Computed values

Formula, Symmetry, Method, Result
orthorhombic AgPS, Pnma, G0W0 from r²SCAN (with r²SCAN's spin-orbit coupling added), calculated spin-orbit-corrected G0W0 minimum direct gap 1.17 eV; calculated minimum direct gap minus fundamental gap from G0W0 with spin-orbit coupling 0.17 eV
Sc2GeO5, C2/c, HSE, calculated direct band gap 6.21 eV; calculated band-gap energy (incl. SOC) 6.21 eV; D_calc 3.98 g/cm3; ΔE vs. competing phases -18 meV/atom